Calculated properties

orthorhombic C2KO2Rb (Cmcm), uniaxially strained by +3% along [010], zero transverse strain
functional: DFT (LDA)
remark: doubtful
directional harmonic mean hole mass ⟨1/mh*⟩⁻¹: 2.754 m₀

orthorhombic Hf3Pt5 (Pbam)
functional: DFT-r2SCAN
bulk modulus: 208 GPa

Sr4Cd3Ga (Pmm2)
functional: DFT-PBEsol
bulk modulus: 27 GPa

orthorhombic BiLiMnO (Pmma)
functional: WC
E_f: -0.96 eV/atom

monoclinic PtSi4Ti3 (Pm)
functional: DFT-r2SCAN
shortest center-to-vertex distance in the Si coordination polyhedron: 2.420 Å
longest Si–neighbour distance in the first coordination sphere: 2.845 Å

orthorhombic Cu3O5Sr2 (Immm)
functional: PET-MAD-S 1.6 (machine-learned potential)
volume per atom: 12.3 Å³ per atom

rhombohedral Ni3Pb4 (R-3m)
functional: DFT-r2SCAN
volume per atom: 20.6 Å³ per atom

Y3Ni2AuAl3 (P-62m)
functional: OFR2
theoretical band gap: 0.00 eV

CaSiN2 (I-42d)
functional: DFT-PBEsol
E_f: -1.39 eV/atom

monoclinic N3W2Zr2 (C2/m), uniaxially strained by +1.6% along [100], zero transverse strain
functional: HISS
electronic DOS in a window of about ±0.2 eV centered on the Fermi energy: 0.172 states/eV per atom
E_strained − E_unstrained: 4.526 meV atom⁻¹
uniaxial stress (+ tensile, − compressive): 7.353 GPa

tetragonal Al5Co2Ni2Pt (I4mm)
functional: DFT-r2SCAN
E_f: -0.70 eV/atom

rhombohedral Cd4MgSSe4 (R3m)
functional: DFT-r2SCAN
directional harmonic mean hole mass ⟨1/mh*⟩⁻¹: 0.346 m₀